Computed values

Formula, Space group, Case, Functional, Remark, Result
ordered Hf0.5Zr0.5O2, #7, "Mg_Hf-V_O, on the O sublattice with 2 Hf and 1 Zr neighbours, average bond length 2.11 Å, total magnetization 1 μB for q = -1 and 0 μB for q = -2, in a metastable structure at q = -2", DD-r2SCAN, the host also self-traps holes; such values missed their lab check, 0 K emission peak width (FWHM) for capture of a VBM hole by the -2 charge state 0.51 eV
4H-SiC, -, "V_C-H_i, at the k site of C, total magnetic moment 1 μ_B for q = 0 and 0 μ_B for q = -1", HSE06, such values missed their lab check, 0 K emission peak width (FWHM) for capture of a VBM hole by the -1 charge state 0.40 eV